Calculations on the Al_3 cluster on a 1T-HfS2 monolayer (most stable structure located, not reacted with the substrate) with r2SCAN+rVV10 (remark: this method missed its lab check; the flat form isn't level) yield a binding energy per atom relative to isolated adatoms (positive = bound) of 0.03 eV, an energy to remove one atom from the cluster as an isolated adatom of 0.24 eV, an energy per atom relative to the bulk metal of 1.32 eV and an average binding energy per atom of the supported cluster, free-atom reference (positive = bound) of 2.42 eV.

Calculations on an O atom (bonded to 1 In, 1 Ga and 1 Zn; 3.18 Å from the defect) at an O vacancy holding one H (charge -1; as H on metal; the missing O was bonded to 1 In, 1 Ga and 2 Zn; nearest metals Ga at 2.0 Å, Zn at 2.1 Å, Zn at 2.1 Å, In at 2.5 Å and Ga at 3.3 Å) in amorphous In-Ga-Zn-O (In:Ga:Zn = 3:1:2) with r2SCAN meta-GGA (remark: such values missed their lab check; a learned potential made the glass; it may ionize in a larger cell; metals trap two of the electrons, and in HSE06 such forms are almost never as stable as charge +1) yield a ¹⁷O QCC (C_Q) of 4.54 MHz and a ηQ of 0.13.

Calculations on an O atom (bonded to 1 Ga and 3 Zn; to 1 Ga and 2 Zn without the defect; 3.61 Å from the defect) at an O vacancy (charge +2; the missing O was bonded to 3 Zn; nearest metals Zn at 1.8 Å, Zn at 1.9 Å, Ga at 3.0 Å, Ga at 3.1 Å and Ga at 3.2 Å) in amorphous Ga-Zn oxide (Ga:Zn = 1:2) with r2SCAN meta-GGA (remark: such values missed their lab check; a learned potential made the glass; includes a lasting rearrangement of the glass) yield a ¹⁷O QCC (C_Q) of 3.60 MHz and a ηQ of 0.75.

With PBEsol ΔSCF on r2SCAN+rVV10 geometries, we obtain for a C atom (bonded to 3 H and C) of intact adsorbed BuNH2 on TiO2(001) (anatase, hydroxylated, terminal OH at 4.7 nm⁻²) (surface coverage 0.78 nm⁻²) (remark: not checked against measurements; the real surface's full reconstruction is left out; at best metastable, as a reacted form is lower) a core-level C 1s binding-energy shift (relative to C bonded to 3 H and C in gaseous BuNH2) of -0.38 eV.

With HSE06 hybrid DFT, we obtain for a substitutional tantalum impurity at the hafnium site paired with a substitutional barium impurity at the hafnium site (TaHf–BaHf) in monoclinic HfO2 (net magnetization 0 μB (q = -1), 1 μB (q = -2)) a ΔQ (-1/-2) of 2.39 amu^½ Å and a maximum atomic displacement between charge states -1 and -2 of 0.25 angstrom.

Calculations on an O vacancy with 2 N in place of 2 O beside it near the interface of monoclinic HfO2(001) on amorphous SiO2 (within monoclinic HfO2, 0.7 Å away from interface no. 1) with HSE06 hybrid DFT (remark: one site in one model) yield a net spin polarization N↑ − N↓ in charge state +1 of 1 Bohr magnetons and a largest Hirshfeld-projected spin on any one atom, an N atom, charge state +1 of 0.72 Bohr magnetons.

With optB86b-vdW on r2SCAN geometries, we obtain for dissolved Sn in OsAl (space group Pm-3m) (rich limits set by the pure elements or spontaneous vacancies, ignoring other compounds) (remark: the same calculation in r2SCAN missed its lab check; this route is in doubt) an equilibrium activation energy Q for diffusion via Os vacancies in the Os-rich limit, measured from its lowest-energy site of 4.28 eV, an equilibrium activation energy for diffusion by the Al vacancy mechanism, relative to its most stable site (Os-rich limit) of 5.58 eV, an equilibrium activation energy for diffusion by the Os vacancy mechanism, relative to its most stable site (Al-rich limit) of 3.39 eV and an equilibrium activation energy Q for diffusion via Al vacancies in the Al-rich limit, measured from its lowest-energy site of 7.63 eV.

Calculations on substitutional lithium (LiC) in diamond (C) (net magnetization 2 μB (q = +1), 3 μB (q = 0)) with HSE06 hybrid DFT (remark: the spin is unsure; such values missed their lab check) yield a photoluminescence linewidth at 0 K for recombination of a conduction-band electron with the defect in charge state +1 of 0.15 eV and a 0 K emission peak width (FWHM) for capture of a VBM hole by the 0 charge state of 0.15 eV.

Calculations on a Cu adatom on Pt(100) with DFT (PBEsol) (remark: the same calculation in r2SCAN+rVV10 missed its lab check on barriers) yield a lowest-barrier direction's hop activation energy of 0.853 eV and an adatom–surface atom exchange barrier, Eex of 0.922 eV.

Calculations on interstitial Ag in α-Al2O3 (space group R-3c) (net spin 1 μB at charge +2 and 0 μB at charge +1) with HISS (remark: the same atoms are lower as another defect) yield a ΔQ (+2/+1) of 1.40 amu^½ Å and a maximum atomic displacement between charge states +2 and +1 of 0.12 angstrom.

With r2SCAN meta-GGA, we obtain for substitutional antimony (SbAu) in cubic Au (space group Fm-3m) (remark: not checked against measurements) a solution energy of Sb relative to bulk Sb of 0.60 eV.

With RPBE, we obtain for an O dangling bond (one Si back-bond) near the a-SiO2/1L-MoS2 interface (1.6 Å into the amorphous SiO2 from interface 1, total charge 0, reaction: O-H + H′2 → O-H′ + HH′) (remark: one path at one site in one model; the same calculation in HSE06 missed its lab check) an initial-state energy EIS referenced to the isolated neutral passivated dangling bond and H2(g) of 0.03 eV, a saddle-point energy measured from the neutral passivated site and a gas-phase H2 molecule at infinite separation of 2.10 eV and a relative energy of the final state (zero = neutral passivated site alone + H2 gas) of 0.03 eV.

Calculations on the band of the antisymmetric C-H stretch of CH2 bonded to C and three Ru (one mode per cell) at the reacting site after the step ZnEt2 → ZnEt* + Et* on Ru(0001) with no preadsorbed species (1.0 nm² surface cell) with rev-vdW-DF2 (remark: such values missed their lab check in r2SCAN+rVV10; the product may have lower forms) yield a harmonic frequency of 2323 cm^-1.

With r2SCAN with semicore states, we obtain for an O atom (bonded to 2 In and 1 Ga at 1.78 to 2.22 Å) in amorphous indium gallium oxide with an atomic In:Ga ratio of 1:2 (quenched structure 8, no defects) (remark: such values missed their lab check; a learned potential made the glass) a ¹⁷O QCC (C_Q) of 5.70 MHz.

With r2SCAN+rVV10, we obtain for t-phase HfO2 (P42/nmc) with 6.25% In (cation-site basis) and 1.56% compensating O vacancies (O-site basis) (in-plane cell vectors of the polar phase's (111) plane scaled by 0% biaxial strain, own orientation of lowest energy, one special quasi-random Hf30In2O63 cell) (remark: the tetragonal cell is distorted, and is tetragonal only on average) a mean qB(O) of -1.36 e.

With PBEsol on HSE06 geometries, we obtain for Al on La's site next to N on O's site in hexagonal La2O3 (space group P-3m1) (charge +2, spin 1/2, on the O site with 4 La at a mean 2.39 Å, about C1 symmetry, nucleus: La with 7 O at 2.39 to 2.75 Å, 5.42 Å from the atom with the most spin) (remark: the isotropic part lacks core polarization) an A_iso(¹³⁹La) of 9.28 MHz and an axial component T of the ¹³⁹La A-tensor (A∥ = a_iso + 2T) of 2.55 MHz.